Calculated properties

Calculations on the etch step (*C)3SiF + HF(g) → (*C)2SiF2 + *CH (HF breaking the Si-C back bond) on 4H-SiC(0001), with one F on each top Si atom (0.98 nm² cell) with RPBE//r²SCAN+rVV10 (remark: not checked against measurements; on the hexagonally stacked one of this polytype's two terraces) yield an adsorption energy before reaction (negative if bound) of 0.03 eV and a reaction energy (from the separated reactants to the product) of 1.99 eV. With ωB97M-V//r²SCAN+rVV10, we obtain for the ligand transfer F* + SiCl4 → Cl* + SiFCl3, which hands Cl to a top Al atom (originally bonded to 4 F and 2 O) on amorphous AlOF (1.39 nm² cell) (remark: not checked against measurements; one site of one small amorphous model; the starting site has a lower form) an adsorption energy before reaction (negative if bound) of -0.55 eV, a reaction energy (from the separated reactants to the separated products) of -0.24 eV, a reaction energy (from the separated reactants to the adsorbed products, before desorption) of -0.97 eV and a desorption energy of the gaseous product of 0.73 eV. With r²SCAN+rVV10, we obtain for the etch step CH3F(g) → CH3 (on 1 Pt) + F (on 1 Pt) (CH3F breaking its C-F bond) on clean Pt(111) (1.07 nm^2 surface supercell) (remark: not checked against measurements; its electronic state is in doubt) an adsorption energy before reaction (negative if bound) of -0.31 eV and a reaction energy (from the separated reactants to the product) of -0.43 eV. With RPBE//r²SCAN+rVV10, we obtain for the reaction N-H* + HfCl4 → N-HfCl3* + HCl (first ligand exchange) on AlN(10-10), with one NH2 on each top Al and one H on each top N (0.93 nm² cell) (remark: not checked against measurements) an adsorption energy before reaction (negative if bound) of -0.46 eV and a reaction energy (from the separated reactants to the separated products, at the best site found) of 0.50 eV. With HSE06-D3(BJ)//r²SCAN+rVV10 with a ωB97M-V cluster correction, we obtain for the reaction Si4H10(g) → Si2H5* + Si2H5* (dissociative adsorption) at the two atoms of one dimer (bare Si and bare Si) on otherwise H-covered Si(001)-2×1 (2.36 nm² cell) (remark: not checked against measurements) an adsorption energy before reaction (negative if bound) of -0.95 eV and a reaction energy (from the separated reactants to the product) of -3.04 eV. With rev-vdW-DF2//r²SCAN+rVV10, we obtain for the etch step HBr(g) → Br (on 1 Co and 1 Si) + H (on 1 Co and 1 Si) (HBr breaking its H-Br bond) on bare CoSi2(111), ending in a Si-Co-Si trilayer (1.10 nm² cell) (remark: not checked against measurements) an adsorption energy before reaction (negative if bound) of -0.23 eV and a reaction energy (from the separated reactants to the product) of -1.66 eV. With RPBE//r²SCAN+rVV10, we obtain for the reaction O-H* + SiMe3(OEt) → O-SiMe3* + EtOH (first ligand exchange) on (0001)-oriented α-Al<sub>2</sub>O<sub>3</sub> with a hydroxylated surface, 15.3 bridge-bonded OH per nm² (periodic surface cell, 1.37 nm²) (remark: not checked against measurements) an adsorption energy before reaction (negative if bound) of 0.30 eV, a reaction energy (from the separated reactants to the separated products) of 2.19 eV, a reaction energy (from the separated reactants to the separated products, at the best site found) of 0.81 eV, a reaction energy (from the separated reactants to the adsorbed products, before desorption) of 2.28 eV and a desorption energy of the gaseous product of -0.10 eV. With ωB97M-V//r²SCAN+rVV10 with a CCSD(T) cluster correction, we obtain for the reaction O-Si(OEt)3* + H2O → O-Si(OH)(OEt)2* + EtOH (co-reactant's ligand exchange; following O-H* + Si(OEt)4 → O-Si(OEt)3* + EtOH; the grafted Si is bonded to one O of the surface) on amorphous SiO2 with 4.1 OH per nm² (1.45 nm² cell) (remark: not checked against measurements; one patch of a glass that a learned potential made) an adsorption energy before reaction (negative if bound) of -0.47 eV, a reaction energy (from the separated reactants to the separated products) of 0.33 eV, a reaction energy (from the separated reactants to the adsorbed products, before desorption) of 0.03 eV and a desorption energy of the gaseous product of 0.30 eV. Calculations on the etch step (*Ge)2(*GeH)GeH + HF(g) → (*Ge)2(*GeH)GeF + H2(g) (HF replacing H) on (2×1)-reconstructed Ge(100) surface with each dimer atom capped by a single H (supercell cross-section 1.28 nm²) with HSE06-D3(BJ)//r²SCAN+rVV10 with a ωB97M-V cluster correction (remark: not checked against measurements) yield an adsorption energy before reaction (negative if bound) of -0.18 eV, a reaction energy (from the separated reactants to the separated products) of -0.28 eV, a reaction energy (from the separated reactants to the adsorbed products, before desorption) of -0.36 eV and a desorption energy of the gaseous product of 0.07 eV. Calculations on the reaction N-H* + HfCp(NMe2)3 → N-Hf(C5H5)(NMe2)2* + HNMe2 (first ligand exchange) on β-Si3N4(0001) with 6.0 NH2 and 6.0 NH per nm² (1.50 nm² cell) with rev-vdW-DF2//r²SCAN+rVV10 (remark: not checked against measurements) yield an adsorption energy before reaction (negative if bound) of -0.74 eV, a reaction energy (from the separated reactants to the separated products) of -0.29 eV, a reaction energy (from the separated reactants to the separated products, at the best site found) of -0.33 eV and a reaction energy (from the separated reactants to the adsorbed products, before desorption) of 0.27 eV. Calculations on the reaction O-Hf(NMe2)3* + H2O → O-Hf(NMe2)2(OH)* + HNMe2 (co-reactant's ligand exchange; following O-H* + Hf(NMe2)4 → O-Hf(NMe2)3* + HNMe2; the grafted Hf is bonded to one O and one OH of the surface) on OH-covered a-HfO<sub>2</sub> with 6.7 OH nm⁻² (periodic surface cell, 1.19 nm²) with rev-vdW-DF2//r²SCAN+rVV10 (remark: not checked against measurements; one patch of a glass that a learned potential made) yield an adsorption energy before reaction (negative if bound) of -0.73 eV, a reaction energy (from the separated reactants to the separated products) of -0.84 eV, a reaction energy (from the separated reactants to the adsorbed products, before desorption) of -1.28 eV and a desorption energy of the gaseous product of 0.44 eV. With ωB97M-V//r²SCAN+rVV10, we obtain for the reaction O-H* + Ti(OiPr)4 → O-Ti(OiPr)3* + iPrOH (first ligand exchange) on hydroxylated bixbyite In<sub>2</sub>O<sub>3</sub>(111) with 3.4×10¹⁴ cm⁻² bridging OH groups (periodic surface cell, 1.78 nm²) (remark: not checked against measurements) an adsorption energy before reaction (negative if bound) of -2.45 eV, a reaction energy (from the separated reactants to the separated products) of -1.49 eV, a reaction energy (from the separated reactants to the separated products, at the best site found) of -1.90 eV, a reaction energy (from the separated reactants to the adsorbed products, before desorption) of -2.98 eV and a desorption energy of the gaseous product of 1.49 eV.